First-principles data

## tetragonal AgLuTe2 (100) surface (space group #113), 6.9 Å thin film
HSE results
theoretical minimum vertical band gap: 2.222 eV

## RhAsP (space group P21/c)
TPSS results
remark: doubtful: it includes the strain energy of another functional's geometry
formation energy: -0.54 eV atom⁻¹

## orthorhombic PtSi2Zr (001) surface (space group #63), 5.9 Å thin film
HSE results
theoretical Eg: 0.00 eV

## SrRhGa (space group P4/nmm), (101) surface, 3.7 Å film
HSE results
remark: doubtful
electronic density of states near the Fermi level (within about 0.2 eV): 0.392 states/eV per atom

## orthorhombic HgSnSr (space group #36)
HSE results
electronic density of states near the Fermi level (within about 0.4 eV): 0.113 states/eV per atom

## Mo3WSe8 (space group Imm2)
HISS+SOC results
theoretical Eg: 1.42 eV

## tetragonal BMg3N3 (space group #123), cadmium replacing boron, 1 of 4 replaced
optB86b-vdW+U results
remark: doubtful: a missing or small moment may come from starting with too little spin, or none
total spin moment per cell: 0.017 Bohr magnetons
maximum local spin moment: 0.002 Bohr magnetons

## tetragonal CuIn4 (001) surface (space group #125), 5.8 Å thin film
HSE results
remark: doubtful
work function Φ: 4.01 eV

## tetragonal Cu2InMnSe4 (space group #121), magnesium replacing indium, 1 of 4 replaced
HSE results
total spin moment per cell: 15 Bohr magnetons
maximum local spin moment: 4.237 Bohr magnetons

## tetragonal Ni2PtZr2 (100) surface (space group #127), 10.3 Å thin film
r²SCAN results
surface energy: 2.19 J/m^2

## rhombohedral Ag2As2CaLi2 (10-11) surface (space group #166), 7.5 Å thin film
PET-OMat-S (machine-learned potential) results
surface energy: 0.71 J/m^2

## Cu5Sb, (010) film, about 8 Å thick
HSE results
theoretical Eg: 0.00 eV

## VCo3 (space group Pm-3m), Zr substituting for V, 1 in 8
r²SCAN results
a-axis lattice constant: 3.503 angstrom
avg. dopant–NN distance (12 neighbors): 2.561 angstrom
per-atom volume change ΔV/V0: 2.307 %

## orthorhombic SeTeW (space group #59)
r²SCAN results
theoretical minimum vertical band gap: 1.048 eV

## orthorhombic Ga2GeO4 (space group #40), nitrogen replacing oxygen (site 1 of 3), 1 of 24 replaced
r²SCAN results
total spin moment per cell: 1 Bohr magnetons
maximum local spin moment: 0.589 Bohr magnetons

## monoclinic ClGa (space group #12)
DFT-LDA results
theoretical gap between the highest occupied and lowest unoccupied levels: 0.044 eV

## orthorhombic CdHg2Se5Zn2 (100) surface (space group #44), 8.3 Å thin film
r²SCAN results
conduction band minimum below the vacuum level: 4.41 eV

## cubic AlNb6W (space group #200), neutral aluminum-on-tungsten antisite defect, 32 atoms per supercell, pure elements as reference
HSE results
remark: doubtful: it includes the strain energy of another functional's geometry
E_f: -1.19 eV

## tetragonal CdHg3Se4 (space group #121), gallium replacing cadmium, 1 of 4 replaced
r²SCAN results
substitutional energy: 0.38 eV

## orthorhombic Cu3In2Pd3 (space group #47), cadmium replacing palladium (site 2 of 3), 1 of 12 replaced
r²SCAN results
electronic density of states near the Fermi level (within about 0.4 eV): 0.343 states/eV per atom

## Ni3GeS2Se2 (space group C2)
r²SCAN results
electronic density of states near the Fermi level (within about 0.4 eV): 0.771 states/eV per atom

## rhombohedral Al3In2P5 (space group #160)
r²SCAN results
a-axis lattice constant: 3.987 angstrom
lattice parameter c: 48.99 angstrom
density ρ: 3.437 g/cm³
average nearest-neighbor distance: 2.410 angstrom
minimum atomic pair distance r_min: 2.353 angstrom

## trigonal Hf3Se6Te4Zr2 (space group #156), vanadium replacing zirconium (site 1 of 2), 1 of 6 replaced
r²SCAN results
remark: doubtful: it includes the strain energy of another functional's geometry
substitutional energy: 2.24 eV

## RuAl5 (space group I4/mcm), Si substituting for Al (2-fold site), 10% Si
DFT-LDA results
electronic density of states near the Fermi level (within about 0.4 eV): 0.388 states/eV per atom

## La3Rh2PtSn3 (space group P-62m), (10-10) surface, 19.4 Å film
GGA-PBEsol results
work function Φ: 2.81 eV

## rhombohedral Al3GaPSb3 (11-20) surface (space group #160), 10.6 Å thin film
HSE03+SOC results
remark: doubtful: this k-mesh is coarse for a metal
valence band maximum below the vacuum level: 5.14 eV

## tetragonal Au4Cu4In (100) surface (space group #87), 16.1 Å thin film
HISS results
remark: doubtful: it includes the strain energy of another functional's geometry
surface energy: 0.93 J/m^2

## rhombohedral Bi4MgRh2 (space group #166), silver replacing magnesium, 1 of 4 replaced
r²SCAN results
substitutional energy: 1.04 eV

## tetragonal AgBaGaMg2 (100) surface (space group #107), 7.0 Å thin film
vdW-DF2 results
remark: doubtful
electronic density of states near the Fermi level (within about 0.2 eV): 0.868 states/eV per atom

## trigonal Te (0001) surface (space group #152), 7.9 Å thin film
r²SCAN results
average nearest-neighbor distance: 2.684 angstrom
distance between the top and bottom atomic planes of the slab: 5.057 angstrom
minimum atomic pair distance r_min: 2.684 angstrom

## Sr2Ag2Ga (space group C2/c), (100) surface, 20.0 Å film
HISS results
theoretical Eg: 0.00 eV

## triclinic Al4Cu7Ga (space group #2)
DFT-LDA results
electronic density of states near the Fermi level (within about 0.4 eV): 0.228 states/eV per atom